First-principles data

ωB97M-V//r²SCAN+rVV10 predicts that the etch step (*O)SiF3 + H2O(g) → *OH + SiF3(OH)(g) (H2O breaking the last Si-O back bond; once the site has reacted with 2 HF) on amorphous SiO₂ with an OH coverage of 4.1 nm⁻² (at a site where one Si atom starts bonded to F at 1.56, F at 1.57, F at 1.57, O at 1.60 Å, 1.45 nm² cell) (remark: not checked against measurements; a better way to the gas may need less; one patch of a glass that a learned potential made; one site of one small amorphous model; the surface is metastable, as it has a lower form) has a desorption energy of the volatile product of 0.73 eV.